{"formula": "Ir4Ge3Sb6Te3", "sg": "R-3", "case": "(11-20) surface", "xc": "r2SCAN meta-GGA", "remark": "may be polar", "surface energy γ [J m-2]": 1.11}
{"formula": "Mg₂InN", "sg": "P6₃/mmc, no. 194", "xc": "r2SCAN meta-GGA", "elastic shear modulus [GPa]": 23, "Young's modulus E [GPa]": 61}
{"formula": "rocksalt BaO", "sg": "Fm3̄m, no. 225", "case": "wavelength: 248, thickness: 2000, diameter: 80, bias: 5, gap: HSE06, bands: semilocal", "xc": "HSE06, with r2SCAN's spin-orbit correction", "computed bandgap of the photodiode absorber [eV]": 3.26}
{"formula": "BeGa4S7", "sg": "Imm2", "xc": "r2SCAN meta-GGA", "volume [Å3/atom]": 20.4}
{"formula": "GaAl₂BO₆", "sg": "Pnma, no. 62", "xc": "r2SCAN meta-GGA", "magnetization M [μB per atom]": 0.00}
{"formula": "CuGaTeS", "sg": "Cc, no. 9", "xc": "r2SCAN meta-GGA", "theoretical density [g/cm³]": 5.38, "E_hull (compound itself excluded from the hull) [meV/atom]": 40, "cohesive energy (E_coh) [eV atom⁻¹]": 3.48}
{"formula": "Nb₃Mo₂B₁₂", "sg": "R3̄m, no. 166", "xc": "r2SCAN meta-GGA", "magnetization M [μB per atom]": 0.00}
{"formula": "Cd3ZnSe4", "sg": "P-43m", "xc": "r2SCAN meta-GGA", "elastic shear modulus [GPa]": 18, "Young's modulus E [GPa]": 48}
{"formula": "Al₃Te₅", "sg": "P2₁, no. 4", "xc": "r2SCAN meta-GGA", "theoretical density [g/cm³]": 4.30, "E_hull (compound itself excluded from the hull) [meV/atom]": 85, "cohesive energy (E_coh) [eV atom⁻¹]": 3.21}
{"formula": "CdSnP₂ chalcopyrite", "case": "(1 1 0) surface plane", "xc": "r2SCAN meta-GGA", "surface energy γ [J m-2]": 0.70}
{"formula": "LaCu₂BS₄", "sg": "P3₁21, no. 152", "case": "temperature: 300", "xc": "Boltzmann equation in r2SCAN", "orientationally averaged κ_lat at 300 K from r2SCAN [W/m·K]": 3.58, "minimum over directions of the lattice thermal conductivity κl at 300 K from r2SCAN Boltzmann transport [W/m·K]": 3.30, "r2SCAN Boltzmann-transport lattice thermal conductivity anisotropy (highest/lowest direction) at 300 K": 1.13, "mode-averaged phonon linewidth normalized by frequency at 300 K with the r2SCAN meta-GGA [%]": 2.7, "off-diagonal fraction κOD/κL at 300 K (BTE, r2SCAN) [%]": 6.62}
{"formula": "NbMoO2F6", "sg": "C2", "xc": "r2SCAN+U+rVV10", "ΔEf [eV atom⁻¹]": -2.83}